First-principles data

Formula; Space group; Case; Theory; Remark; E_terrace − E_step (total energies at the most stable site of each kind, positive if the step is preferred) [eV]; Change in step energy per unit length on moving O from the terrace to the step [meV/Å]; log10 of the step-to-terrace site occupancy ratio (most stable site of each, dilute Boltzmann estimate at 25 °C); log10 of the step-to-terrace site occupancy ratio (most stable site of each, dilute Boltzmann estimate at 200 °C); log10 of the step-to-terrace site occupancy ratio (most stable site of each, dilute Boltzmann estimate at 400 °C)
copper; Fm-3m; O atom adsorption on the (111) surface, unreconstructed vicinal (332) surface, close-packed B-type steps (triangular microfacet), terrace width 11.7 Å, one O atom per 7.6 Å of step length; RPBE on rescaled PBEsol geometries; not checked against measurements; 0.25; -33; 4.3; 2.7; 1.9